Task: estimate the PBE0-D3(BJ)/SMD//B3LYP-D4 result for the aqueous cleavage of the Si-N bond of SiH3-NHSiH3 (a cluster model of hydrogen-rich nitride or polysilazane) by H3PO4 (3 further explicit waters, etchant at 1 mol/L, associative path) (remark: this method missed its lab check; the change with temperature is unreliable; rough, as its top isn't a saddle; ωB97M-V's Si-N barriers are far below those from measured etch rates).
Answer: log10 of the pseudo-first-order Eyring rate constant per bond in s⁻¹ at 80 °C and 1 mol/L etchant 3.4 and log10 of the pseudo-first-order Eyring rate constant per bond in s⁻¹ at 160 °C and 1 mol/L etchant 3.3